Calculated properties

compound & case & functional & result \\
\hline
cluster of 5 Sb atoms on Al(111) & most stable horizontal arrangement & r2SCAN+rVV10 & shortest Sb-Sb distance within the cluster 2.87 Å; shortest distance to a surface Al atom 2.69 Å; net Hirshfeld spin moment on the cluster 0.0 μB; adhesion energy against the free cluster frozen in this shape (positive if bound) 9.64 eV \\
2-atom antimony nucleus on the surface of monolayer MoSe$_{2}$ & lowest-energy 3D or upright configuration & r2SCAN+rVV10 & shortest Sb-Sb distance within the cluster 2.49 Å; shortest distance to a surface Se atom 3.63 Å; net Bader charge on the cluster 0.03 e; net Hirshfeld spin moment on the cluster 0.0 μB; adhesion energy against the free cluster frozen in this shape (positive if bound) 0.29 eV \\